| crystal | case | theory | remark | result |
|---|---|---|---|---|
| Al(N(CH₃)₂)2(EtCp)_ads → Al(N(CH₃)₂)(EtCp)_ads + N(CH₃)₂_ads on the Al-terminated Ni₂Al₃ (101̄1) surface | - | optB88-vdW//rev-vdW-DF2 | the same calculation in rev-vdW-DF2 missed its lab check; the barrier may be far too high, as the path may not begin at the reactant's lowest pose | energy of the transition state relative to the gas-phase reactant -2.63 eV |
| reaction Al(N(CH3)2)3* → Al(N(CH3)2)2* + N(CH3)2* on Al-terminated θ-CuAl2(001) precovered with 15.9 Al per nm² | surface cell area 1.83 nm² | RPBE//rev-vdW-DF2 | the surface itself rearranges | energy of the transition state relative to the gas-phase reactant -0.60 eV; energy of the transition state less that on the clean surface, both relative to the gas -0.13 eV |